Simulation summary

Crystal	Case	Method	Remark	¹¹⁵In quadrupolar coupling constant C_Q [MHz]
a-InGaZnO₄ (low density, 4.75 g/cc)	In atom (bonded to 5 O at 2.05 to 2.15 Å), melt-quench model no. 6, without defects	LAK on r2SCAN geometries	such values missed their lab check, which had only other elements; a learned potential made the glass	160